Calculated properties

When Ti at the Ir Σ3 (112)[1-10] symmetric tilt GB (fcc) (one segregated atom for every 0.72 nm² of boundary) is calculated with DFT (r2SCAN) (remark: not checked against measurements), the free-surface segregation energy, ΔE_seg^FS, relative to substitutional solute in bulk Ir, for the lowest-energy site on either fracture surface (negative = segregation favored) is -0.29 eV.